First-principles data

tetragonal MnRh2In (#123), -2% biaxial strain in the (001) plane | r²SCAN | out-of-plane strain ε⊥ for the (001) orientation: 2.208 %
Sr2MnNbO6 (I4/m) | r²SCAN | strong optical absorption onset E_onset at 10 μm⁻¹: 3.569 eV | reflectivity R(λ = 589 nm): 16.74 % | refractive index at a wavelength of 589 nm: 2.382 | extinction coefficient k at 589 nm: 0.073 | refractive index at a wavelength of 193 nm: 1.457 | extinction coefficient k at 193 nm: 1.061